Simulation summary

r2SCAN+rVV10 on rescaled rev-vdW-DF2 geometries run on Mo substituting for one Ir atom at a depth of 4.4 Å in Al/Ir-terminated IrAl(110) (remark: the same calculation in rev-vdW-DF2 missed its lab check on pure metals) finished: reaction energy ΔE for host + Mo(s) → Mo-substituted host + Ir(s) = 2.39 eV
RPBE on r2SCAN geometries run on Au_Ta substitutional defect in amorphous Ta36Si14N50, averaged over the different sites (remark: not checked against measurements; a learned potential made the glass; the glass settled further at some sites; only 1 site gave a value) finished: substitutional energy with respect to bulk gold and bulk tantalum = 2.64 eV
rev-vdW-DF2 run on substitutional Ag at a site 2.2 Å below the Rh(111) surface (remark: this method missed its lab check on pure metals) finished: reaction energy ΔE for host + Ag(s) → Ag-substituted host + Rh(s) = 1.12 eV, solute segregation energy (zero at the corresponding site 4.3 Å deep, negative where this site is more stable) = -0.07 eV
rev-vdW-DF2 run on substitutional B at a site 3.8 Å below the Ir(100) surface, relaxed B position: off-site (remark: this method missed its lab check on pure metals; the real surface reconstructs, unlike this one) finished: ΔE_sub (B from BH3(g) − 3/2 H2(g), Ir to Ir(s)) = 0.68 eV